First-principles data

amorphous form of InGaZnO4, In atom (bonded to 5 O; to 6 O without the defect; 2.37 Å from the defect) at an O vacancy holding one H (charge +1; as H on metal; the missing O was bonded to 2 In, 1 Ga and 1 Zn; nearest metals Ga at 2.0 Å, In at 2.3 Å, Zn at 2.3 Å, In at 2.4 Å and Zn at 3.3 Å) | LAK on r²SCAN geometries (remark: such values missed their lab check, which had only other elements; a learned potential made the glass; the sign means little, as η is near 1) | ¹¹⁵In quadrupolar coupling constant C_Q: 207 MHz
amorphous In-Ga-Zn-O (In:Ga:Zn = 4:2:3), In atom (bonded to 4 O and 1 H; to 5 O without the defect; 2.02 Å from the defect) at interstitial H (charge -1; as H on metal; nearest metals In at 1.8 Å, In at 2.0 Å, Ga at 2.8 Å, Zn at 3.3 Å and Zn at 3.4 Å) | r²SCAN (remark: such values missed their lab check, which had only other elements; a learned potential made the glass; usually not the lowest form at this charge; includes a lasting rearrangement of the glass) | ¹¹⁵In quadrupolar coupling constant C_Q: -118 MHz | η_Q: 0.50
amorphous In-Ga-Zn-O (In:Ga:Zn = 10:1:1), In atom (neighbours O at 2.07, 2.09, 2.21 and 2.37 Å; H at 1.78 Å; nearest metal Zn at 3.15 Å; 1.78 Å from the defect) at an O vacancy holding two H (charge 0; as two H on metals; the missing O was bonded to 3 In and 1 Zn; nearest metals In at 2.1 Å, In at 2.2 Å, Zn at 2.3 Å, In at 3.1 Å and In at 3.2 Å) | LAK on r²SCAN geometries (remark: such values missed their lab check, which had only other elements; a learned potential made the glass) | ¹¹⁵In quadrupolar coupling constant C_Q: 236 MHz | η_Q: 0.32
amorphous form of In2O3, In atom (bonded to 5 O and 1 H; to 5 O without the defect; 2.03 Å from the defect) at interstitial H (charge -1; as H on metal; nearest metals In at 1.8 Å, In at 2.0 Å, In at 3.1 Å, In at 3.4 Å and In at 3.4 Å) | r²SCAN (remark: such values missed their lab check, which had only other elements; a learned potential made the glass; usually not the lowest form at this charge; includes a lasting rearrangement of the glass; the sign means little, as η is near 1) | ¹¹⁵In quadrupolar coupling constant C_Q: 146 MHz | η_Q: 0.98
amorphous In-Ga-Zn-O (In:Ga:Zn = 3:1:1), In atom (bonded to 5 O at 2.03 to 2.30 Å), pristine, quenched model 4 | LAK on r²SCAN geometries (remark: such values missed their lab check, which had only other elements; a learned potential made the glass) | ¹¹⁵In quadrupolar coupling constant C_Q: -197 MHz
amorphous In-Ga-Zn-O (In:Ga:Zn = 4:1:1), In atom (with a share of the trapped electrons; neighbours O at 2.02, 2.14 and 2.19 Å; nearest metal Ga at 2.77 Å; 2.6 Å from the defect) at interstitial H (charge -1; as a hydroxyl; nearest metals In at 2.6 Å, In at 2.6 Å, Zn at 2.7 Å, In at 2.8 Å and In at 2.8 Å) | HSE06 on r²SCAN geometries (remark: such values missed their lab check, which had only other elements; a learned potential made the glass; metals trap two of the electrons, and in HSE06 such forms are almost never as stable as charge +1) | ¹¹⁵In quadrupolar coupling constant C_Q: -388 MHz | η_Q: 0.63
amorphous In-Zn oxide (In:Zn = 5:1), In atom (with a share of the trapped electrons; neighbours O at 2.13, 2.25, 2.26 and 2.40 Å; nearest metal In at 2.89 Å; 1.94 Å from the defect) at an O vacancy holding one H (charge -1; as H on metal; the missing O was bonded to 3 In; nearest metals In at 1.9 Å, In at 2.0 Å, In at 2.4 Å, In at 2.7 Å and Zn at 4.0 Å) | LAK on r²SCAN geometries (remark: such values missed their lab check, which had only other elements; a learned potential made the glass; the structure isn't a minimum in HSE06; it may ionize in a larger cell; metals trap two of the electrons, and in HSE06 such forms are almost never as stable as charge +1) | ¹¹⁵In quadrupolar coupling constant C_Q: -234 MHz | η_Q: 0.73
amorphous In-Ga-Zn-O (In:Ga:Zn = 2:1:1), In atom (bonded to 5 O at 2.06 to 2.19 Å), pristine, quenched model 5 | r²SCAN (remark: such values missed their lab check, which had only other elements; a learned potential made the glass) | ¹¹⁵In quadrupolar coupling constant C_Q: 294 MHz | η_Q: 0.43